Calculated properties

MnCoVO4 (C2/m) / PBE+U / volume 12.2 Å³/atom
monoclinic potassium chromium trifluoride, -1.6% biaxial strain parallel to (001) / GGA-PBE / net moment 0.80 μB/atom
SrPbTi2O6 (I-42m) / PET-OMAD-S (machine-learned potential) / volume 11.9 Å³/atom
ScZn₂CrO₅ (P6₃/mmc) / PBE+U / volume 12.0 Å³/atom